{"compound": "Na3POS3", "space_group": "Cmc21", "system": "300 K", "method": "DFT-r2SCAN", "κ_L ∥ a (within one 100 nm grain) [W m⁻¹ K⁻¹]": 0.89, "b-axis κ_ph within one 100 nm crystallite [W m⁻¹ K⁻¹]": 0.72, "κ_L ∥ c (within one 100 nm grain) [W m⁻¹ K⁻¹]": 1.2}
{"compound": "Sc3VO6", "space_group": "R-3", "method": "r2SCAN+U", "coefficient of thermal expansion (CTE) in the a direction at 300 K [10⁻⁶/K]": 9.2, "linear thermal expansion coefficient α_b at 300 K [10⁻⁶/K]": 9.2, "c-axis CTE at 300 K [10⁻⁶/K]": 2.5}
{"compound": "MnCrVO4", "space_group": "Imma", "method": "r2SCAN+U", "computed bandgap energy [eV]": 1.17}
{"compound": "RhSb2", "space_group": "P21/c", "method": "HSE06 + spin-orbit coupling", "intrinsic conductivity normalised by the scattering time τ along the axis of highest σ at 300 K [×10¹⁸ per Ω m s]": 0.18, "intrinsic conductivity normalised by the scattering time τ along the axis of highest σ at 600 K [×10¹⁸ per Ω m s]": 2.3, "intrinsic conductivity normalised by the scattering time τ along the axis of highest σ at 900 K [×10¹⁸ per Ω m s]": 7.7, "undoped σ/τ along the second-best conducting axis at 300 K [×10¹⁸ per Ω m s]": 0.091, "undoped σ/τ along the second-best conducting axis at 600 K [×10¹⁸ per Ω m s]": 1.4, "undoped σ/τ along the second-best conducting axis at 900 K [×10¹⁸ per Ω m s]": 5.1}
{"compound": "BaNb2O6", "space_group": "Pmma", "system": "free holes", "method": "HSE06 + spin-orbit coupling", "Seebeck coefficient at 300 K and a carrier concentration of 1e+18 cm⁻³ [μV/K]": 732, "Seebeck coefficient at 300 K and a carrier concentration of 1e+19 cm⁻³ [μV/K]": 533, "Seebeck coefficient at 300 K and a carrier concentration of 1e+20 cm⁻³ [μV/K]": 337, "Seebeck coefficient at 300 K and a carrier concentration of 1e+21 cm⁻³ [μV/K]": 149}
{"compound": "HgZn2Te3", "space_group": "Cc", "method": "r2SCAN+rVV10", "mass-specific isochoric heat capacity at 298 K [J g⁻¹ K⁻¹]": 0.203}
{"compound": "Al3TiN4", "space_group": "Pm-3m", "system": "Al 2p XPS peak, reference: aluminium, in space group 225", "method": "DFT-r2SCAN", "core-electron binding energy (CEBE) measured from the Fermi level [eV]": 75.62, "core-level binding energy shift [eV]": 2.92, "core-level shift excluding final-state screening [eV]": 1.77, "screening contribution to the core-level shift [eV]": 1.15}
{"compound": "Cs2HPO4·2H2O", "space_group": "P21/c", "method": "DFT-r2SCAN", "root-mean-square displacement of phosphorus atoms along a at 298 K [Å]": 0.133, "root mean square displacement (RMSD) of P along the crystallographic b axis at 298 K [Å]": 0.126, "root-mean-square displacement of phosphorus along the c axis at 298 K [Å]": 0.136, "root-mean-square displacement of oxygen atoms along a at 298 K [Å]": 0.166, "root mean square displacement (RMSD) of O along the crystallographic b axis at 298 K [Å]": 0.165, "root-mean-square displacement of oxygen along the c axis at 298 K [Å]": 0.182}
{"compound": "hexagonal MnInO3", "space_group": "P63cm", "system": "300 K", "method": "r2SCAN+U", "lattice thermal conductivity (κ_l) along [100] [W m⁻¹ K⁻¹]": 5.0, "b-axis lattice thermal conductivity [W m⁻¹ K⁻¹]": 5.0, "lattice thermal conductivity along the c axis [W m⁻¹ K⁻¹]": 7.6}
{"compound": "BaSnS3", "space_group": "Pnma", "method": "r2SCAN+rVV10", "formation energy relative to the convex hull [meV atom⁻¹]": 0.0, "E_coh [eV per atom]": 4.36, "crystal density [g/cm3]": 4.79, "formation energy with SOC [eV per atom]": -1.370, "expt.": "BaSnS3 (monoclinic): density 4.14 g/cm³ (experimental)"}
{"compound": "WSeS", "space_group": "P-6m2", "method": "r2SCAN+rVV10", "mean α_L (100 K) [10⁻⁶/K]": 4.7, "mean α_L (200 K) [10⁻⁶/K]": 6.6, "mean α_L (300 K) [10⁻⁶/K]": 7.2, "mean α_L (400 K) [10⁻⁶/K]": 7.5, "mean α_L (500 K) [10⁻⁶/K]": 7.6, "mean α_L (700 K) [10⁻⁶/K]": 7.7}
{"compound": "Ba2MnB6O12", "space_group": "R-3", "method": "DFT-HSE06", "optical dielectric constant": 2.82, "n": 1.68, "optical anisotropy Δn": 0.117, "below-gap reflectance": 0.064, "electronic polarizability [Å³ per formula unit]": 22.3}